First-principles data

In0.3125Al0.6875As0.125P0.125Sb0.75/GaSb on GaSb(001) by HSE06 + SOC → band offset CBM(GaSb) − CBM(In₀.₃₁₂₅Al₀.₆₈₇₅As₀.₁₂₅P₀.₁₂₅Sb₀.₇₅) -0.373 eV, band offset VBM(In₀.₃₁₂₅Al₀.₆₈₇₅As₀.₁₂₅P₀.₁₂₅Sb₀.₇₅) − VBM(GaSb) -0.423 eV, calculated energy gap of In₀.₃₁₂₅Al₀.₆₈₇₅As₀.₁₂₅P₀.₁₂₅Sb₀.₇₅ 1.39 eV, calculated energy gap of GaSb 0.589 eV
Fm3̄m NaBr(100)/Fm3̄m CsF(100) stack by r2SCAN+rVV10 → work of separation per unit area 0.280 J/m², shortest interatomic distance across the interface 2.65 Å, interface dipole potential step ΔV 2.26 eV
Fm3̄m NaCl(100)/Cmc2₁ SrBi₂Ta₂O₉(100) interface by r2SCAN+rVV10 with HSE06 band edges → band offset VBM(NaCl) − VBM(SrBi₂Ta₂O₉) -0.380 eV, band offset CBM(NaCl) − CBM(SrBi₂Ta₂O₉) 2.57 eV
P4̄m2 Si₃Ge(210) [diamond structure (310)]/R3̄m RbTmS₂(101̄4) interface by r2SCAN+rVV10 with HSE06 band edges (remark: 4f levels left out) → band offset VBM(Si₃Ge) − VBM(RbTmS₂) 1.56 eV, band offset CBM(Si₃Ge) − CBM(RbTmS₂) -0.801 eV
P212121 BaGeO3(001) on P21/m ZrSe3(001) by r2SCAN+rVV10 with HSE06 band edges → band offset VBM(BaGeO₃) − VBM(ZrSe₃) -1.03 eV, band offset CBM(BaGeO₃) − CBM(ZrSe₃) 3.53 eV
P4/mmm TiAl(101)/P6₃/mmc Sm(0001) stack by r2SCAN+rVV10 → work of separation per unit area 2.76 J/m², shortest interatomic distance across the interface 2.92 Å, work function of TiAl minus that of Sm 1.06 eV
Im3̄m V(110)/Fm3̄m Cs₂GeF₆(110) stack, coincidence cell 3 by r2SCAN+rVV10 (remark: this method failed a lab check: work of separation) → work of separation per unit area 0.485 J/m²
P63mc InN(11-20) on F-43m BP(111)B by r2SCAN+rVV10 → work of separation per unit area 2.14 J/m², shortest interatomic distance across the interface 1.29 Å, interface dipole potential step ΔV -0.295 eV